Calculated properties

Task: estimate the DD-PBE0 on HSE06 geometries result for the Oᵢ defect in monoclinic HfO₂ (No. 14) (charge +1, spin 1/2, about C1 symmetry).
Answer: total hafnium spin population -0.03 electrons and total oxygen spin population 1.02 electrons